formula; symmetry; system; experimental value; method; remark; result
cubic cadmium selenide; #216; -; band gap 1.7 eV (zincblende, 300 K); r2SCAN+rVV10; -; calculated band gap 1.02 eV
ZnFeRhO4(001) surface; #74; -; -; r2SCAN+U; -; ionization potential 5.03 eV
GeVF5; C2/c; -; -; r2SCAN+U; -; formation energy from the elements -2.73 eV atom⁻¹
Li2SO4·H2O; P21; -; formation enthalpy -1.7847 eV/atom (298 K); r2SCAN+rVV10; -; formation energy from the elements -1.78 eV atom⁻¹
rocksaline MgMoN2; -; -; -; an optimally tuned hybrid (PBE-based); -; "tuned fraction of short-range exact exchange 7.7 %; WF spread Ω for the orbital used to tune the hybrid 3.36 Å²"
MnCoGa; P3m1; -; -; DFT (r2SCAN); the magnetic order is undecided; net spin moment 0.35 μB per atom
K2ZnTe2; P-4m2; -; -; r2SCAN+rVV10; -; net spin moment 0.00 μB per atom
ditellurium pentoxide (Te2O5); #4; -; -; r2SCAN+rVV10; -; "G 46 GPa; Young modulus 109 GPa"
manganese bismuth telluride (Bi2MnTe4); #166; -; -; r2SCAN+rVV10; -; "density ρ 7.30 g/cm^3; E_hull (compound itself excluded from the hull) 12 meV atom⁻¹; cohesive energy (E_coh) 2.99 eV atom⁻¹"
CoGa2O4; Fd-3m; -; -; DFT (r2SCAN); not an altermagnet; "spin polarisation of the current along its most favourable direction 0.00 %; largest altermagnetic band splitting 0.00 eV; mean altermagnetic band splitting 0.000 eV"
C4H2O3Cl2; #2; -; -; hybrid DFT (HSE06); -; calculated direct gap E_g^dir 4.66 eV
V5Si3N; #193; -; -; derived from r2SCAN and from the RPA on formation and cohesion (on r2SCAN's orbitals); -; RPA–DFT formation energy discrepancy 0.092 eV atom⁻¹
ScNiSi3(111) surface; #65; NSP calculation; -; DFT (r2SCAN); -; surface energy per unit area 1.57 J/m2
SbTeBr; #156; -; -; r2SCAN+rVV10; -; average volume per atom 33.1 Å³ per atom
orthorhombic strontium zirconate; #62; -; density 5.48 g/cm³; hybrid DFT (HSE06); -; "calculated direct gap E_g^dir 5.36 eV; density ρ 5.46 g/cm^3; E_hull (compound itself excluded from the hull) -35 meV atom⁻¹"
iron disilicide (FeSi2); #225; -; FeSi2 (β-lebeauite, Cmce): formation enthalpy -19.4 kcal/mol (298 K); DFT (r2SCAN); -; formation energy from the elements -0.08 eV atom⁻¹
AgAu7Al2(114) surface; #139; -; -; DFT (r2SCAN); -; surface energy per unit area 0.91 J/m2
β-gallium oxyhydroxide(010) surface; -; -; -; DFT (r2SCAN); -; surface energy per unit area 0.71 J/m2
TaFeGe(112) surface; #62; -; -; DFT (r2SCAN); -; surface energy per unit area 1.89 J/m2
K2In2SnO6; #63; -; -; DFT (r2SCAN); -; "density ρ 5.09 g/cm^3; cohesive energy (E_coh) 4.29 eV atom⁻¹"
AgBr2Cl; #8; -; -; DFT (r2SCAN); -; "G 6 GPa; Young modulus 15 GPa"
Y4Co; #43; -; -; DFT (r2SCAN); -; formation energy from the elements 0.02 eV atom⁻¹
La3Se4; #220; -; -; DFT (r2SCAN); -; "density ρ 6.45 g/cm^3; E_hull (compound itself excluded from the hull) 18 meV atom⁻¹; cohesive energy (E_coh) 5.44 eV atom⁻¹; density of states at the Fermi energy 0.97 per eV per atom"
BaSrSiO4; P21/m; -; -; diffusion Monte Carlo on cohesion (with LDA's fixed nodes, against r2SCAN+rVV10); -; DMC correction to E_coh -0.20 eV atom⁻¹